We ran DFT-r2SCAN on Ba3CaAg2 (C2/m, #12) and found that its electronic DOS at the Fermi energy is 0.83 per eV per atom.
We ran DFT-r2SCAN on NbVMn2 (Pmma, #51) and found that its average Bader charge of Nb is 0.50 e, its average Bader charge of V is 0.59 e and its average Bader charge of Mn is -0.55 e.